{"formula": "AgMnPO4 (silver manganese phosphate)", "sg": "No. 2", "xc": "HSE06", "optical permittivity ε_opt": 3.28, "real part of the refractive index": 1.81, "linear birefringence": 0.015, "sub-gap reflectivity R": 0.083, "electronic dipole polarizability [Å³ per formula unit]": 8.88}
{"formula": "Si7C", "sg": "No. 215", "xc": "HSE06 + spin-orbit coupling", "undoped Seebeck coefficient at 300 K in the density-of-states scattering model [μV K⁻¹]": -330, "undoped Seebeck coefficient at 600 K in the density-of-states scattering model [μV K⁻¹]": -202, "undoped Seebeck coefficient at 900 K in the density-of-states scattering model [μV K⁻¹]": -148}
{"formula": "NiAs-type BiRh", "xc": "PBEsol + spin-orbit coupling", "electrical resistivity along the a axis at 300 K [μΩ cm]": 28, "resistivity parallel to c at 300 K [μΩ cm]": 43}
{"formula": "LaScGe2O7", "sg": "C2", "case": "electrons", "xc": "HSE06 + spin-orbit coupling", "maximum S²σ/τ at 300 K [×10¹⁰ W/(m K² s)]": 2.8, "maximum S²σ/τ at 600 K [×10¹⁰ W/(m K² s)]": 7.7, "maximum S²σ/τ at 900 K [×10¹⁰ W/(m K² s)]": 14}
{"formula": "KTaO3 (potassium tantalate)", "sg": "No. 221", "xc": "r2SCAN", "remark": "has imaginary modes", "most negative phonon frequency [cm^-1]": -20, "highest phonon frequency ω_max [cm^-1]": 929, "frequency of the uppermost LO branch as q → 0 [cm^-1]": 798}
{"formula": "Au2BaGeTe4", "sg": "No. 23", "xc": "HSE06 + spin-orbit coupling", "intrinsic charge-carrier density (ni, 300 K) [per cm³]": 1.1e+18, "intrinsic charge-carrier density (ni, 600 K) [per cm³]": 7.3e+18, "intrinsic charge-carrier density (ni, 900 K) [per cm³]": 1.8e+19}
{"formula": "Mo2TlO2Cl7", "sg": "No. 59", "xc": "r2SCAN+U+rVV10", "remark": "without LO-TO splitting", "highest Γ-point phonon frequency [cm^-1]": 1036}
{"formula": "ZrPbS3", "sg": "No. 62", "case": "absolute temperature 300 K", "xc": "r2SCAN", "lattice thermal conductivity κL in the a direction [W/(m K)]": 0.63, "phonon thermal conductivity along b [W/(m K)]": 2.6, "c-axis phonon thermal conductivity kph [W/(m K)]": 0.54}
{"formula": "ZnAgYF6", "sg": "No. 163", "case": "hole carriers", "xc": "r2SCAN + spin-orbit coupling", "remark": "The holes are so heavy that they may hop rather than move in bands, which the calculation assumes", "maximum S²σ/τ at 300 K [×10¹⁰ W/(m K² s)]": 8.0, "maximum S²σ/τ at 600 K [×10¹⁰ W/(m K² s)]": 6.3, "maximum S²σ/τ at 900 K [×10¹⁰ W/(m K² s)]": 4.8}
{"formula": "AlFeCu2O4", "sg": "No. 164", "case": "absolute temperature 300 K", "xc": "r2SCAN+U", "phonon frequency at which cumulative κ_lat reaches 50% of the total [cm^-1]": 74, "phonon frequency at which cumulative κ_lat reaches 90% of the total [cm^-1]": 268}
{"formula": "NaYNiWO6", "sg": "P21", "xc": "r2SCAN+U and HSE06", "strongest infrared line wavenumber [cm^-1]": 375, "integrated molar absorption coefficient of the strongest IR band [km/mol]": 793, "sum of infrared (IR) band intensities [km/mol]": 9279, "highest polar longitudinal optical phonon frequency [cm^-1]": 893}
{"formula": "Fe2BaF8", "sg": "No. 5", "xc": "r2SCAN+U and HSE06", "ε(0)": 9}
{"formula": "Ba7PdB6O18", "sg": "No. 148", "xc": "r2SCAN", "remark": "without LO-TO splitting", "highest Γ-point phonon frequency [cm^-1]": 1323}
{"formula": "VZnO3F", "sg": "No. 11", "case": "negative charge carriers (e⁻)", "xc": "r2SCAN + spin-orbit coupling", "remark": "The electrons are so heavy that they may hop rather than move in bands, which the calculation assumes", "thermoelectric power at 300 K and a carrier density of 1e+18 cm⁻³ [μV K⁻¹]": -707, "thermoelectric power at 300 K and a carrier density of 1e+19 cm⁻³ [μV K⁻¹]": -509, "thermoelectric power at 300 K and a carrier density of 1e+20 cm⁻³ [μV K⁻¹]": -314, "thermoelectric power at 300 K and a carrier density of 1e+21 cm⁻³ [μV K⁻¹]": -145}
{"formula": "PtSnSe4", "sg": "C2/m", "xc": "r2SCAN+rVV10 and r2SCAN", "strongest infrared line wavenumber [cm^-1]": 134, "integrated molar absorption coefficient of the strongest IR band [km/mol]": 188, "sum of infrared (IR) band intensities [km/mol]": 790, "highest polar longitudinal optical phonon frequency [cm^-1]": 235}
{"formula": "PdCa6O8", "sg": "No. 225", "case": "absolute temperature 600 K", "xc": "r2SCAN", "median phonon MFP for thermal transport [nm]": 26, "median vg (heat carriers) [km/s]": 3.9, "median lifetime of the phonons responsible for heat conduction [ps]": 6.7}